Calculations on hexagonal Sr6RhGa2 in P-62m with r²SCAN yield a density of states N(E) averaged over approximately E_F ± 0.2 eV of 0.572 states/eV per atom. With optB86b-vdW, we obtain for the (001) surface of CaPtGe in P21/c (13.9 Å film) a density of states N(E) averaged over approximately E_F ± 0.2 eV of 0.521 states/eV per atom. Calculations on a (001) film of Fe5Ni6Ge (about 10 Å thick (on the ordered crystal's own axes), with Co for the outermost Fe) with GGA-PBEsol yield a density of states N(E) averaged over approximately E_F ± 0.2 eV of 1.027 states/eV per atom, a spin polarization around the Fermi energy of -57.48 % and a largest single-site spin moment (m_max) of 2.590 Bohr magnetons. With GGA-PBEsol, we obtain for a (0 0 1) slab of triclinic Au3Ag2In2 in P-1 (13.2 Å thin film) (remark: doubtful) a density of states N(E) averaged over approximately E_F ± 0.2 eV of 0.312 states/eV per atom. Calculations on a (11-20) slab of trigonal Co4NiCu in P3m1 (4.9 Å thin film) with vdW-DF yield a density of states N(E) averaged over approximately E_F ± 0.2 eV of 1.206 states/eV per atom, a spin polarization around the Fermi energy of -73.98 % and a largest single-site spin moment (m_max) of 1.864 Bohr magnetons. With r²SCAN, we obtain for a (0 1 0) slab of orthorhombic WVO4 in Pbcn (16.6 Å thin film) (remark: not the ground state; doubtful: the cells may be in different spin or electronic states, so their differences needn't come from the stated change) a density of states N(E) averaged over approximately E_F ± 0.2 eV of 0.254 states/eV per atom and a spin polarization around the Fermi energy of 49.07 %. Calculations on a (1 0 0) slab of orthorhombic Ti5Si in Cmmm (3.9 Å thin film) with r²SCAN yield a density of states N(E) averaged over approximately E_F ± 0.2 eV of 1.383 states/eV per atom. With optB88-vdW, we obtain for a (100)-oriented slab of Sc3SiN (approximately 9 Å thick, indexed in the ordered unit cell, with Ga on the outermost Sc sites) a density of states N(E) averaged over approximately E_F ± 0.2 eV of 0.552 states/eV per atom.